Within r²SCAN+rVV10, Rb8As2Te (space group Immm, No. 71) is found to have an electron mass (along b) of 0.21 m_e, an electron mass (along a) of 0.21 m_e and an electron mass (along c) of 0.23 m_e.
Within DFT-r2SCAN, Sc6GeAs3P2 (space group C2/m, No. 12) is found to have a states at the Fermi level of 0.21 per eV per atom.
Sc2Ni2Al (space group Immm, No. 71) was studied in DFT-r2SCAN, where its permittivity at 633 nm (ε1) equals -0.66 and its permittivity at 633 nm (ε2) equals 17.
Within DFT-r2SCAN, Ba2Ga7Ge (space group P-4m2, No. 115) is found to have a bulk modulus of 54 GPa.
Within DFT-HSE06, Dy2Mo2O7 (space group I41/a) (remark: 4f moments left out) is found to have a sizes of the largest moments within atomic spheres (Mo) of 1.12 μB.
EuSn (space group Cmcm, No. 63) was studied in DFT-r2SCAN, where its plasma frequency equals 2.44 eV, its rms Fermi velocity equals 3.32 ×10⁵ m/s, its resistivity times mean free path equals 30.6 ×10⁻¹⁶ Ω m², its lowest plasma frequency equals 1.86 eV, its highest plasma frequency equals 2.85 eV and its resistivity times mean free path along best axis equals 21.7 ×10⁻¹⁶ Ω m².
VS2Cl2 (space group C2/m, No. 12) was studied in r²SCAN+rVV10, where its theoretical least direct gap equals 1.41 eV.
Within DFT-r2SCAN, TiCoPtZn (space group F-43m, No. 216) is found to have a permittivity at 633 nm (ε1) of 13 and a permittivity at 633 nm (ε2) of 26.
HoHP4O12 (space group P2_1/c, No. 14) was studied in DFT-r2SCAN, where its electrons per atom (filled shells, Ho 5d) equals 1.1, its band centre from the valence band top (filled shells, Ho 5d) equals -3.40 eV, its electrons per atom (filled shells, H 1s) equals 0.4, its band centre from the valence band top (filled shells, H 1s) equals -7.26 eV, its electrons per atom (filled shells, P 3p) equals 1.1 and its band centre from the valence band top (filled shells, P 3p) equals -5.66 eV.
Hf2CoCu (space group P4/mmm, No. 123) was studied in DFT-r2SCAN, where its volume equals 16.3 Å³ per atom.
Li2AlVO4 (space group P-1, No. 2) was studied in r²SCAN+U, where its nearest neighbours (Al–O) equals 1.91 Å, its nearest neighbours (V–O) equals 1.99 Å and its nearest neighbours (Li–O) equals 2.04 Å.
Y5GeSe4 (space group Immm, No. 71) was studied in DFT-r2SCAN, where its field gradient Vzz (Ge) equals 2.86 ×10²¹ V/m², its field gradient's asymmetry (Ge) equals 0.55, its quadrupole coupling size (Ge) equals 13.6 MHz and its highest NQR line (Ge) equals 2.21 MHz.